Simulation summary

Compound & Space group & Method & Result \\
\hline
Sn3Ge4Si & C2 & r2SCAN+rVV10 & bulk modulus B$_{0}$ 63 GPa \\
La$_{2}$ZnGeC$_{6}$ & P-6m2 & DFT-PBEsol & elastic shear modulus 80 GPa; E 201 GPa \\